In2 Zn1 (I4/mcm, tetragonal) (ε_[001] = +1.6%, uniaxial) was studied in PBE+D3(BJ), where its N(E) within ~0.2 eV of EF equals 0.397 states/eV per atom. Within PBEsol, Al1 Co1 Ni1 (F-43m, cubic) is found to have a N(E) within ~0.2 eV of EF of 1.666 states/eV per atom, a mean Fermi velocity ⟨vF⟩ of 1.670 10⁵ m/s, a spin polarization near the Fermi level of -70.52 %, a maximum local spin moment of 1.309 Bohr magnetons, an intraband plasma frequency ωp (isotropic average) of 5.405 eV and an orientationally averaged ρλ figure of merit of 8.893 10⁻¹⁶ Ω m². Cd2 La1 (P6/mmm, hexagonal) was studied in SCAN, where its N(E) within ~0.2 eV of EF equals 0.719 states/eV per atom and its mean Fermi velocity ⟨vF⟩ equals 5.191 10⁵ m/s. ordered Ge0.25Si0.75C (Cm, monoclinic) ((001) in-plane biaxial strain of -1%) was studied in PBE, where its N(E) within ~0.2 eV of EF equals 0.166 states/eV per atom, its strain energy per atom equals 2.481 meV/atom and its direction-averaged in-plane stress σip (positive for tension) equals -3.517 GPa. Within LDA, Li1 Ni1 Si2 (Cmcm, orthorhombic) is found to have a N(E) within ~0.2 eV of EF of 0.347 states/eV per atom. Within PBE, Sr2RuNbO6 (P4/mmm) (-0.8% biaxial strain in the (110) plane) is found to have a N(E) within ~0.2 eV of EF of 0.248 states/eV per atom, a spin polarization near the Fermi level of -44.23 %, a maximum local spin moment of 0.877 Bohr magnetons, a strain energy per atom of 1.719 meV/atom and a direction-averaged in-plane stress σip (positive for tension) of -2.516 GPa. Al1 Cu1 Pt2 (P4/mmm, tetragonal) (ε_[001] = +2.4%, uniaxial) was studied in PBE, where its N(E) within ~0.2 eV of EF equals 0.209 states/eV per atom. Ni2 Pd1 Pt1 (P4mm, tetragonal) (fixed CoPtNi2 cell) was studied in rSCAN, where its N(E) within ~0.2 eV of EF equals 0.903 states/eV per atom, its mean Fermi velocity ⟨vF⟩ equals 3.666 10⁵ m/s, its spin polarization near the Fermi level equals -56.38 % and its maximum local spin moment equals 0.812 Bohr magnetons.